When bixbyite lutetium oxide is calculated with SCAN, the net magnetic moment μ is 0.00 μB/atom. We ran r2SCAN meta-GGA on the Y-Ni-Cu compound Y₂Ni₁₅Cu₂ [R3̄m] and found that its density ρ is 8.40 g/cm³, its energy relative to competing phases is 17 meV per atom, its cohesive energy (E_coh) is 4.68 eV atom⁻¹ and its DOS at EF is 1.05 per eV per atom. When the Li-Rh-In compound Li₂RhIn [F4̄3m] is calculated with r2SCAN meta-GGA, the mean atomic volume is 15.4 Å³ per atom. When Nb2S [C2/m] is calculated with r2SCAN meta-GGA, the elongation of the Wulff shape is 1.56, the flatness of the crystal's equilibrium form is 1.2, the fractional area of the dominant set of symmetry-equivalent faces on the Wulff polyhedron is 37 %, the average surface energy of the equilibrium crystal shape is 1.213 J/m^2, the formation energy ΔEf for a 5 nm crystallite is -0.595 eV atom⁻¹ and the Wulff crystal sphericity is 0.86. When the Ti-W compound TiW₃₁ [Fm3̄m] is calculated with r2SCAN meta-GGA, the bulk modulus K is 316 GPa. We ran r2SCAN meta-GGA on the (100) surface of Zr4SiAs [P4/mcc] and found that its E_surf is 1.90 J/m^2. We ran r2SCAN meta-GGA on Y5N [R-3m] and found that its ΔHf is -0.58 eV atom⁻¹. We ran r2SCAN meta-GGA on Ca₂AlVO₅ (calcium aluminum vanadium oxide) [Ima2] and found that its bulk modulus K is 146 GPa. When the (010) surface of CdAlSbTe [Pmn21] (against: Si) is calculated with HSE06, as a correction to r2SCAN+rVV10, the HSE06-calculated ionization energy (IE) is 5.20 eV and the electron affinity χ calculated with HSE06 is 3.36 eV. When a neutral Se vacancy in AgIn2AsSe2 [I-4m2] is calculated with r2SCAN+rVV10, the vacancy-induced change in total magnetic moment is 0.00 Bohr magnetons. When interstitial oxygen (Oᵢ) in Ni₂Mn₃O₈ (nickel manganese oxide) [C2/m] is calculated with GGA-PBEsol, the O binding energy (one added atom) is -2.15 eV, the change in cell volume induced by one extra oxygen atom is 9.6 Å³, the difference in total cell magnetic moment (with minus without one interstitial O atom) is 0.00 Bohr magnetons and the magnitude of ΔV on incorporation of one O atom is 9.61 Å³. When the (001) face of Sr-Bi compound Sr₃Bi₅ [Fdd2] is calculated with r2SCAN meta-GGA (remark: perhaps lowered by a distortion), the E_surf is 0.36 J/m^2. When Rh₃InSnSe₂ (rhodium indium tin selenide) [R3̄m] is calculated with r2SCAN+rVV10, the bulk modulus K is 118 GPa. We ran HSE06 hybrid DFT on Cd₂SnGeP₄ [I4̄] and found that its net magnetic moment μ is 0.00 μB/atom. In the lab, CoGa2O4 (Fd-3m) shows an optical gap of 3.55 eV (spinel, single crystal, ellipsometry). When CoGa2O4 [Fd-3m] is calculated with r2SCAN meta-GGA, the calculated band gap is 1.73 eV. We ran r2SCAN meta-GGA on the Ca-Mg-Pb compound CaMgPb [Pnma] and found that its ΔHf is -0.58 eV atom⁻¹. We ran r2SCAN+rVV10 on TlO(CH4N2)(CH4PO3N2)(CH5PO3N2)2(OH)2 [P1] and found that its mean atomic volume is 8.9 Å³ per atom. When Al2GeTe [I-42d] is calculated with HSEsol, the ΔHf is -0.26 eV atom⁻¹. We ran r2SCAN meta-GGA on the (131) face of Ta₂VC₃ (tantalum vanadium carbide) [C2/m] and found that its E_ads(O) from r2SCAN is -0.399 eV. We ran r2SCAN meta-GGA on Li₂Ta₃N₅ (lithium tantalum nitride) [C2/m] and found that its ΔHf is -1.30 eV atom⁻¹. We ran the study of a defect (r2SCAN+rVV10, against HSE06's band edges) on a copper atom occupying a zinc lattice site (CuZn) in MgZnSn₂As₄ (magnesium zinc tin arsenide) [I4̄] and found that its defect formation energy at mid-gap under the most favorable growth conditions is 0.38 eV. We ran r2SCAN+rVV10 on the (101̄2) face of Hf₅Si₃ (hafnium silicide) [P6₃/mcm] and found that its WF is 4.04 eV. When Pd2Cu5 [Cmmm] is calculated with r2SCAN+rVV10, the density ρ is 10.18 g/cm³, the energy relative to competing phases is 2 meV per atom, the cohesive energy (E_coh) is 4.32 eV atom⁻¹ and the DOS at EF is 0.33 per eV per atom. We ran HSE06 hybrid DFT on lithium zinc silicate [Pmn2₁] and found that its mean atomic volume is 10.1 Å³ per atom.